DFT results

compound  case  method  remark  result
fcc Cu(100) with an ordered adlayer of one H atom per primitive surface cell  primitive surface cell  r²SCAN + Boltzmann transport  this method missed its lab check; the layer's order was imposed; the layer has no moiré or disorder to scatter from  diffuseness 1 - p of electron scattering (share of drift momentum lost, 0 if specular) 0.027; added resistivity times thickness per surface of a thick film 0.31 μΩ cm nm
amorphous InGaZnO4 (cooled at 270 K/ps)  O atom (bonded to 2 In and 2 Zn; 2.78 Å from the defect) at an O vacancy (charge +2; the missing O was bonded to 1 In, 1 Ga and 2 Zn; nearest metals In at 2.4 Å, Zn at 2.4 Å, Ga at 2.6 Å, Zn at 3.0 Å and Zn at 3.2 Å)  DFT (r2SCAN)  not checked against measurements; a learned potential made the glass; without the cell's charged background, about 0.2 eV higher per unit of positive charge; with the core hole its sign may differ  initial-state O 1s binding-energy shift (relative to its element's mean in the defect-free film) 0.06 eV; initial-state O 1s binding-energy shift (relative to the same atom without the defect) 0.29 eV
ruthenium–cadmium neutral-atom pair in isolation  lowest electronic state found, relative to the separate atoms  scalar-relativistic Hartree-Fock  not checked against measurements  interaction energy (0.35 Å apart) 8372.5 eV; interaction energy (0.4 Å apart) 5738.5 eV; interaction energy (0.45 Å apart) 4106.0 eV; interaction energy (0.5 Å apart) 3039.5 eV; interaction energy (0.6 Å apart) 1742.9 eV; interaction energy (0.7 Å apart) 1006.8 eV
SnO₂ (P42/mnm) at a substitutional Si doping level of 5.7×10²⁰/cm³ (2.08% of Sn positions)  periodic array of neutral dopants, at the undoped r2SCAN lattice, no spin-orbit coupling  TASK on r²SCAN geometries  not checked against measurements  shift of the valence band edge on doping (aligned at the host's cores) 0.107 eV; spectral weight kept by the valence band edge 77 %; share of the valence band edge on Si 0.0 %; shift of the conduction band edge on doping (aligned at the host's cores) -0.024 eV; spectral weight kept by the conduction band edge 100 %; share of the conduction band edge on Si 0.6 %
product complex of the gas-phase ligand exchange InCp + AlCl3 → InCl + AlCpCl2  singlet  ωB97X-D3(BJ)  -  entropy at 298 K and 1 bar relative to the separated reactants -146.5 J/(mol K); In-Cl distance (additional bond between the two reactants) 2.88 Å; In-Cl Mayer bond order (additional bond between the two reactants) 0.28; total Hirshfeld charge on the first reactant's atoms 0.30 e
a regular Si-O bond near the interface of amorphous HfO2 on amorphous SiO2  1.3 Å into the amorphous SiO2 from interface 1, total charge 0, reaction: Si-O + H2 → Si-H + H-O  hybrid DFT (HSE06)  one path at one site in one model; the products have a lower arrangement; not checked against measurements  reverse barrier 1.03 eV; reaction energy (final less initial state) 2.95 eV
clean m-HfO₂(1̄11)  N atom (in C9H17HfN2; bonded to 2 C and Hf, and to Hf of the surface; one of 2 alike) of the adsorbed product of the step HfCp(NMe2)3 → Hf(C5H5)(NMe2)2* + NMe2*, coverage 0.76 per nm²  HSE06 ΔSCF on r²SCAN+rVV10 geometries  not checked against measurements; the product may have lower forms  core-level N 1s binding-energy shift (relative to N bonded to 2 C and Hf in gaseous HfCp(NMe2)3) 0.41 eV
clean ruthenium (0001) surface  reaction HfCp(OMe)3 → Hf(C5H5)(OMe)2* + OMe* (HfCp(OMe)3 = (cyclopentadienyl)trimethoxohafnium) at a full inhibitor layer of butanethiol (bound by BuSH → C4H9S* + ½ H2; 5.7 per nm²), less one molecule per cell,, 1.57 nm² cell  r²SCAN+rVV10  not checked against measurements; from a constrained structure, not a true saddle  transition-state energy (relative to the separated reactants) 2.72 eV; activation barrier (from the adsorbed state) 3.45 eV; shift of the transition-state energy by the inhibitor (inhibited less uninhibited surface, each at its best site) 5.16 eV
BHBr₂* → BBr₂* + H* on Mo(110)  -  harmonic transition-state theory on rev-vdW-DF2  this method missed its lab check on barriers; only an estimate, as no saddle converged; a reactant or product has no intact minimum; further bonds break past the saddle  log10 of the forward rate constant in s⁻¹ (200 °C) 8.8; log10 of the forward rate constant in s⁻¹ (300 °C) 9.6; log10 of the forward rate constant in s⁻¹ (400 °C) 10.3; log10 of the reaction probability per collision from the gas (300 °C) 0.0
amorphous SiO₂ with 4.1 OH groups/nm²  Sn atom (in a molecule with no bond to the surface; bonded to 4 N) of intact adsorbed Sn(NMe2)4, coverage 0.69 per nm²  HSE06 ΔSCF on r²SCAN+rVV10 geometries  not checked against measurements; one small patch, and a learned potential made the glass; the surface is metastable, as it has a lower form; at best metastable, as a reacted form is lower  core-level Sn 3d5/2 binding-energy shift (relative to Sn bonded to 4 N in gaseous Sn(NMe2)4) 0.93 eV
O-substituted wurtzite Al₀.₇₅Sc₀.₂₅N (anion-site fraction 6.25%) with compensating cation vacancies (cation-site fraction 2.08%)  (0001) film at -3% biaxial strain, one quasi-random Al35Sc12N45O3 cell, single domain  r²SCAN+rVV10  -  clamped-ion piezoelectric constant e33 -0.65 C/m²; internal-strain part of the piezoelectric constant e33 1.99 C/m²; clamped-ion elastic constant C33 436 GPa
gaseous AlMe2(NMe3)  name: dimethyl(trimethylamine)aluminium  binary-encounter-Bethe (BEB) theory on Hartree-Fock orbitals with an ωB97M-V threshold  not checked against measurements  peak total electron-impact ionization cross section 20.2 Å²; electron energy at the peak of the ionization cross section 68 eV